First-principles data

vacuum-separated HfO₂ (1̄11) slab containing 3 cation layers and constructed from the monoclinic structure (space group P21/c), without adsorbed species
functional: one-shot HSE06 on r²SCAN+rVV10 orbitals and geometries
remark: not checked against measurements
surface energy (mean of both faces): 1.13 J/m²
energy relative to the bulk monoclinic (P21/c) phase: 513.2 meV per cation

a free-standing (011) film of 8 cation layers cut from non-polar orthorhombic (Pbcn) ZrO2, indexed on a 5.0 × 5.6 × 5.2 Å cell, with 2 H2O taken up on each face per 38 Å² cell
functional: PBEsol on r²SCAN+rVV10 geometries
remark: the same calculation in r2SCAN+rVV10 missed its lab check; the Pbcn crystal isn't quite a minimum; it may have no barrier to the lower form; only metastable
surface energy (mean of both faces, relative to the crystal and free H2O at 0 K): 0.27 J/m²

antipolar Pbca Hf₀.₅Zr₀.₅O₂ (100) slab in vacuum (7 cation layers), indices in the a, b, c = 10.0, 5.2, 5.1 Å setting, Hf/Zr alternating plane by plane, adsorbate-free
functional: LDA on r²SCAN+rVV10 geometries
remark: not checked against measurements
surface energy (mean of both faces): 2.22 J/m²
energy relative to the bulk monoclinic (P21/c) phase: 552.1 meV per cation
energy of the crystal that it was cut from relative to the bulk monoclinic (P21/c) phase: 26.8 meV per cation
magnitude of the difference between its faces' vacuum levels: 0.15 eV